Simulation summary

[transition-state theory on r²SCAN+rVV10] otherwise uncovered Si₀.₇₅Ge₀.₂₅(001)-2×1, commensurate with the silicon lattice at −1.0% strain, reaction H* + H* → H2(g) (recombinative desorption) at neighbouring atoms of two dimers in one row (Si-H and Ge-H), surface supercell of 2.36 nm² (remark: this method missed its lab check on barriers; one random arrangement of the alloy): log10 of the rate coefficient for crossing the barrier, in s⁻¹, at 400 °C = 1.5, log10 of the rate coefficient for crossing the barrier, in s⁻¹, at 600 °C = 4.2, log10 of the rate coefficient for crossing the barrier, in s⁻¹, at 800 °C = 5.9, log10 of the rate coefficient for crossing the barrier, in s⁻¹, at 1000 °C = 7.1
[transition-state theory on r²SCAN+rVV10] otherwise H-passivated Ge(110) surface, reaction GeH3C4H9(g) → GeH2C4H9* + H* (dissociative adsorption) at two bonded surface atoms (bare Ge and bare Ge), surface supercell of 1.36 nm² (remark: this method missed its lab check on barriers): log10 k (s⁻¹) for barrier crossing from the adsorbed state, 300 °C = 6.8, log10 k (s⁻¹) for barrier crossing from the adsorbed state, 400 °C = 7.7, log10 k (s⁻¹) for barrier crossing from the adsorbed state, 500 °C = 8.3
[transition-state theory on ωB97M-V//r²SCAN+rVV10] α-cristobalite SiO2(101) with 4.9 single silanols per nm², reaction Hf-O-H* + Zr(NMe2)4 → Hf-O-Zr(NMe2)3* + HNMe2 (next cycle's ligand exchange; following O-H* + HfCl4 → O-HfCl3* + HCl and then O-HfCl3* + H2O → O-HfCl2(OH)* + HCl and then O-HfCl2(OH)* + H2O → O-HfCl(OH)2* + HCl and then O-HfCl(OH)2* + H2O → O-Hf(OH)3* + HCl; the grafted Hf is bonded to one O and one OH of the surface), 1.63 nm² cell (remark: r2SCAN+rVV10 missed its lab check on barriers; the products lie above the transition state): log10 k (s⁻¹) for barrier crossing from the adsorbed state, 100 °C = 9.2, log10 k (s⁻¹) for barrier crossing from the adsorbed state, 200 °C = 9.9, log10 k (s⁻¹) for barrier crossing from the adsorbed state, 300 °C = 10.4, log10 k (s⁻¹) for barrier crossing from the adsorbed state, 400 °C = 10.7
[transition-state theory on r²SCAN+rVV10] clean Si(001)-(2×1) with one top-layer Sn neighbour that is not bonded to the reaction site, at the nearest like site, reaction PH3(g) → PH2* + H* (dissociative adsorption) at the two atoms of one dimer (bare Si and bare Si), surface supercell of 2.36 nm² (remark: this method missed its lab check on barriers; the adsorbed state is at another site): log10 k (s⁻¹) for barrier crossing from the adsorbed state, 400 °C = 6.4, log10 k (s⁻¹) for barrier crossing from the adsorbed state, 600 °C = 7.8, log10 k (s⁻¹) for barrier crossing from the adsorbed state, 800 °C = 8.7, log10 k (s⁻¹) for barrier crossing from the adsorbed state, 1000 °C = 9.3
[transition-state theory on rev-vdW-DF2//r²SCAN+rVV10] Si(001)-(2×1):H surface, apart from the reacting sites, reaction SiH3* + H* → SiH2* + H2(g) (elimination from an adsorbed fragment; the group's H leaves with the other site's H, and its Si atom bonds to that site) at neighbouring atoms of two dimers in one row (Ge-SiH3 and Ge-H), surface supercell of 2.36 nm² (remark: not checked against measurements): log10 of the rate coefficient for crossing the barrier, in s⁻¹, at 400 °C = -2.3, log10 of the rate coefficient for crossing the barrier, in s⁻¹, at 600 °C = 1.7, log10 of the rate coefficient for crossing the barrier, in s⁻¹, at 800 °C = 4.2, log10 of the rate coefficient for crossing the barrier, in s⁻¹, at 1000 °C = 5.9
[transition-state theory on rev-vdW-DF2//r²SCAN+rVV10] β-phase Si₃N₄(0001) at coverages of 6.0 NH₂ nm⁻² and 6.0 NH nm⁻², reaction N-H* + SiH2(NHtBu)2 → N-SiH(NHtBu)2* + H2 (first ligand exchange), simulation cell of area 1.50 nm² (remark: r2SCAN+rVV10 missed its lab check on barriers; a higher saddle may lie on the way): log10 k for the surface reaction of the adsorbed reactant (k in s⁻¹, 100 °C) = -4.3, log10 k for the surface reaction of the adsorbed reactant (k in s⁻¹, 200 °C) = -0.9, log10 k for the surface reaction of the adsorbed reactant (k in s⁻¹, 300 °C) = 1.4, log10 k for the surface reaction of the adsorbed reactant (k in s⁻¹, 400 °C) = 3.0
[transition-state theory on r²SCAN+rVV10] Si(001)-(2×1):H surface, apart from the reacting sites, reaction SiH3CH3(g) → SiH3* + CH3* (dissociative adsorption) at neighbouring atoms of two dimers in one row (bare Si and bare Si), surface supercell of 2.36 nm² (remark: this method missed its lab check on barriers): log10 k (s⁻¹) for barrier crossing from the adsorbed state, 800 °C = 7.1
[transition-state theory on rev-vdW-DF2//r²SCAN+rVV10] hydrogen-covered AlN(000-1), reaction H* + H* → H2(g) (recombinative desorption) at two neighbouring top atoms (N-H and N-H), fractional H surface coverage 0.75, slab supercell with 1.00 nm² surface area per side (remark: r2SCAN+rVV10 missed its lab check on barriers; a spin crossing wasn't calculated; its electronic state is in doubt; the path was followed in a higher electronic state): log10 of the rate coefficient for crossing the barrier, in s⁻¹, at 1100 °C = -2.9, log10 of the rate coefficient for crossing the barrier, in s⁻¹, at 1350 °C = -0.2, log10 of the rate coefficient for crossing the barrier, in s⁻¹, at 1600 °C = 1.9